formula  system  theory  remark  s-projected atomic spin population (PAW sphere) [electrons]  p component of the local spin magnetization in the PAW sphere [electrons]  nd↑ − nd↓ in the atom's PAW sphere [electrons]
am-InGaZnO4  In atom (neighbours O at 2.14, 2.15, 2.16, 2.17, 2.23 and 2.35 Å; nearest metal In at 2.96 Å; 5.13 Å from the defect) at an O vacancy (charge +1; the missing O was bonded to 1 In, 1 Ga and 2 Zn; nearest metals Ga at 1.9 Å, Zn at 2.2 Å, Zn at 2.3 Å, In at 2.5 Å and Zn at 3.3 Å)  HSE06 on r2SCAN geometries  a learned potential made the glass; it may ionize in a larger cell; this form is never the stable one in HSE06  0.005  0.002  0.001